Rb2ThSnTe4 [P2/m] by r2SCAN+rVV10 → average Bader charge of Rb 0.78 e, average Bader charge of Th 2.05 e, average Bader charge of Sn 0.78 e, average Bader charge of Te -1.09 e
TlSeO4 [R-3] by r²SCAN → average Bader charge of Tl 1.35 e, average Bader charge of Se 2.95 e, average Bader charge of O -1.07 e
CaAu3Al2 [Pnma] by r²SCAN → average Bader charge of Ca 1.49 e, average Bader charge of Au -1.74 e, average Bader charge of Al 1.87 e
AlTaO4 [C2/m] by r²SCAN → average Bader charge of Al 2.60 e, average Bader charge of Ta 3.01 e, average Bader charge of O -1.40 e
(C2H6OS)(CHBr3) [Cc] by r2SCAN+rVV10 → average Bader charge of C -0.17 e, average Bader charge of H 0.10 e, average Bader charge of O -1.33 e, average Bader charge of S 1.28 e, average Bader charge of Br -0.04 e
ScZrCo [Cm] by r²SCAN → average Bader charge of Sc 1.28 e, average Bader charge of Zr 0.61 e, average Bader charge of Co -1.89 e
BaCaSe2 [P63/mmc] by r2SCAN+rVV10 → average Bader charge of Ba 1.40 e, average Bader charge of Ca 1.51 e, average Bader charge of Se -1.46 e
C6H5N3O2 [P2_12_12_1] by r2SCAN+rVV10 → average Bader charge of C 0.34 e, average Bader charge of H 0.16 e, average Bader charge of O -0.58 e, average Bader charge of N -0.56 e